DFT results

Within DFT-r2SCAN, Cu-for-Al substitution at the Σ9 (221)[11̄0] STGB of CsCl-type NiAl (substituting for Al 2.3 Å from the boundary plane, one solute atom per 0.74 nm²) (remark: not checked against measurements) is found to have an E_seg relative to a substitutional site in bulk NiAl (negative if bound) of -0.12 eV.